Simulation summary

compound; symmetry; case; functional; remark; result
tetragonal Al5 As4 P1; I-4; -; r²SCAN; -; "elastic stiffness constant C13 58.19 GPa; elastic stiffness constant C33 121.5 GPa; elastic stiffness constant C44 60.24 GPa; polycrystalline Poisson's ratio ν (Hill average) 0.255; Vickers hardness H_V from an empirical formula 7.026 GPa; polycrystalline longitudinal elastic wave velocity v_l 6.393 km s⁻¹"
orthorhombic Al6 Co5; Immm; -; PET-OMat-S (machine-learned potential); without LO-TO splitting; maximum zone-center phonon frequency (no LO-TO splitting) 393 1/cm
Na2MnSiSe4; P-4; +1% biaxial strain in the (100) plane, other dimensions held; GW (G0W0 from r2SCAN); -; calculated minimum direct energy gap 3.158 eV
triclinic C10H6Cl2N2S2; P-1; -; r²SCAN; doubtful; hole eff. mass (directional harmonic avg.) 7.619 m_e
orthorhombic N2 S1 Ti2; Cmc2_1; +2% uniaxial strain along [001], other dimensions held; GGA-PBEsol; -; static dielectric constant 15
LiSeO2F; P21/m; -; r²SCAN; -; volume per atom 14 A^3/atom
hexagonal C2 Cr1 Mo1; P-6m2; -; HSE06; -; K_0 388 GPa
tetragonal Ho1 Se1; I4/mmm; -; WC; -; "density of states within about 0.4 eV of the Fermi energy 0.507 states/eV per atom; largest single-site spin moment (m_max) 4.063 μB"
C4O2Se4; P21/c; at 6 GPa; PET-OMAD-S+D3(BJ) (machine-learned potential); -; volume per atom 14 A^3/atom
In5AlGa2PAs7; Pm; -4.5% biaxial strain in the (100) plane, other dimensions held; HSE06; -; "calculated minimum direct energy gap 1.165 eV; strain energy per atom 56.19 meV per atom; mean in-plane stress σ_∥ (positive = tensile) -8.742 GPa"
cubic Bi1 Li3 O4; I-43m; on the lattice of Li3NbO4; r²SCAN; -; K_0 136 GPa
B20 CrGe; P213; +1.5% uniaxial strain along [111]; HSE06; -; "density of states within about 0.2 eV of the Fermi energy 0.383 states/eV per atom; near-E_F spin polarization -8.79 %; largest single-site spin moment (m_max) 3.669 μB; strain energy per atom -4.513 meV per atom; uniaxial stress (tension positive) -0.770 GPa"